Within B3LYP-D4/C-PCM, aqueous-phase scission of the indium–antimony bond in In(OH)2(H2O)-SbH2 (a molecular model for InSb) by HBr (with 3 extra waters treated explicitly, 1 mol L⁻¹ preassembled etchant, metal first coordinates the incoming group) (remark: this method missed its lab check; the metal has fewer neighbors than in many solids, so may react far more easily than its film; the metal may hold too few waters; ωB97M-V's barriers on metals are below measured ones) is found to have a Gibbs free energy increase at 25 °C between the two points that define the ωB97M-V barrier of 136.1 kJ/mol.
an O interstitial near the Al2SiO5/GaN(0001) interface (1.3 Å into a-Al2SiO5, interface 2 = N-face (000-1) GaN in contact with Al2SiO5, 2 Al + 1 Si bonding in the +2 charge state, 3 Al bonding in the -2 charge state) was studied in HISS (remark: one site in one model; a metastable level in HSE06; the defect moves or rebonds away from this site; its depth differs with its charge; the same calculation in HSE06 missed its lab check), where its trap energy E_T − E_V for the 0/-1 transition, with respect to the GaN valence band equals 3.25 eV.